Calculated properties

NiPo in No. 194, (101̄0)-oriented surface, slab thickness = 14.4 Å | HSE06 hybrid DFT | work function: 4.4 eV
Sn3Se4 in C2/m, (110) surface, 11.5 Å film | optB86b-vdW | electron affinity: 4.9 eV
double perovskite Ca₂CoTeO₆, In_Ca, 1 out of 8 | PBEsol+DMFT | largest lasting moment of a d shell in the paramagnet: 2.868 μB | largest instantaneous moment of a d shell: 2.895 μB
SbAs₃Ag₄Se₈ in No. 166 | PET-OMat-S (machine-learned potential) | shear modulus (Hill average): 19.92 GPa | Young's modulus (Hill average): 53.88 GPa | elastic constant C11: 100.5 GPa | elastic constant C12: 45.05 GPa | elastic constant C13: 46.65 GPa | elastic constant C33: 74.35 GPa
Ca₂MgO₃ in No. 71, (010)-oriented surface, slab thickness = 11.6 Å | r2SCAN meta-GGA | ionization energy: 4.4 eV
m-HfO₂, Ce_Hf, 1 out of 8 | HSE06 hybrid DFT (remark: doubtful: two programs disagree under PBEsol) | substitution energy: 0.6 eV
RaB₂PbO₆ in No. 148, Al_B, 1 out of 8 | DD-PBE0 (remark: doubtful) | computed widest gap near the Fermi level: 4.125 eV
La2Sc2BiSb in I4mm | DFT-LDA | density of states within about 0.4 eV of the Fermi level: 1.459 states/eV per atom
ZrAuGa in No. 187, (112̄0)-oriented surface, slab thickness = 8.7 Å | r2SCAN meta-GGA | surface energy: 1.8 J/m2
Pb₅S₂SeTe₂ in No. 44, (010)-oriented surface, slab thickness = 6.2 Å | DFT (PBEsol) | ionization energy: 4.4 eV
Si8C7Ge in F-43m, neutral Ge-on-Si antisite (3-fold site), 64-atom cell | LC-ωPBE (remark: doubtful) | computed widest gap near the Fermi level: 4.432 eV | computed gap between filled and empty levels: 4.432 eV
AuAl in No. 62, Fe_Au, 6.25% Fe doping | r2SCAN meta-GGA (remark: doubtful) | net spin moment of the cell: 1.573 μB
LiUN2 in I41/amd, (001) surface, 8.3 Å film | r2SCAN meta-GGA | largest spin moment on one atom: 1.099 μB
Mg₂ScPd₂ in No. 164, Zn_Mg, 1 out of 12 | DFT-LDA | density of states within about 0.4 eV of the Fermi level: 0.545 states/eV per atom
VW₅Mo₆ in No. 71, (001)-oriented surface, slab thickness = 19.9 Å | HSE06 hybrid DFT | computed band gap: 0.0 eV
CsMg₄As₃ in No. 123 | r2SCAN meta-GGA | lattice constant a: 4.469 Å | lattice constant c: 10.82 Å
Nb₃CN₂ in No. 4, H_N (site 1 of 2), 1 out of 8 | HSE06 hybrid DFT | density of states within about 0.4 eV of the Fermi level: 0.261 states/eV per atom
ZnSO₄ in No. 62, As_O (site 2 of 3), 6.25% As doping | r2SCAN meta-GGA | computed widest gap near the Fermi level: 1.733 eV | computed gap between filled and empty levels: 1.280 eV
YCuOSe in No. 129, (100)-oriented surface, slab thickness = 9.6 Å | DFT (PBEsol) | ionization energy: 3.7 eV
Cd₆SSe₅ in No. 157, (101̄0)-oriented surface, slab thickness = 19.2 Å | DFT (PBEsol) | ionization energy: 5.7 eV
MgAuCu₂ in No. 123 | r2SCAN-L | density of states within about 0.4 eV of the Fermi level: 0.312 states/eV per atom
TaMoSi in No. 62, (100)-oriented surface, slab thickness = 10.2 Å | PET-MAD-S 1.6 (machine-learned potential) | surface energy: 3.3 J/m2
rock-salt InSe in No. 225, (001)-oriented surface, slab thickness = 11.6 Å | r2SCAN+SOC | surface energy: 0.2 J/m2
Ba6ScAl3O12 in Amm2 | r2SCAN meta-GGA | density: 5.648 g/cm³ | mean distance to the nearest neighbour: 2.131 Å | lattice constant a: 5.566 Å | lattice constant b: 5.567 Å | lattice constant c: 21.67 Å | mean distance from Al to its 5 nearest neighbours: 1.937 Å
Ti₂Te₃ in No. 148, As_Te, 1 out of 18 | DFT (PBEsol) | density of states within about 0.4 eV of the Fermi level: 0.692 states/eV per atom
Sc₄Li₂AlGa₃ in No. 38 | r2SCAN+rVV10 | energy of formation: -0.4 eV/atom
ScTi₂Ga₄ in No. 139, (101)-oriented surface, slab thickness = 4.2 Å | DFT (PBEsol) | work function: 4.4 eV
Ti₂In₅ in No. 127, Ru_In (site 2 of 2), 1 out of 20 | HSE06 hybrid DFT | density of states within about 0.4 eV of the Fermi level: 0.505 states/eV per atom
NbSiSb in No. 129 | HSE06 hybrid DFT | density of states within about 0.2 eV of the Fermi level: 0.124 states/eV per atom
TaNb₃Zn₄ in No. 107 | HSE03 | computed band gap: 0.0 eV
HfAuCuIn in No. 216, (110)-oriented surface, slab thickness = 9.2 Å | WC (remark: doubtful: it includes the strain energy of another functional's geometry) | surface energy: 1.4 J/m2
Pt2S3Se, sheet | HSE06 hybrid DFT | computed widest gap near the Fermi level: 2.403 eV | computed gap between filled and empty levels: 2.403 eV